First-principles data

[r2SCAN] SrCa₃Au₂ (space group Pmc2₁): σ_abs/V for a small spherical nanoparticle in water at λ = 400–700 nm = 52 μm²/μm³, σ_abs/V for a small spherical nanoparticle in water at λ = 700–1350 nm = 6.2 μm²/μm³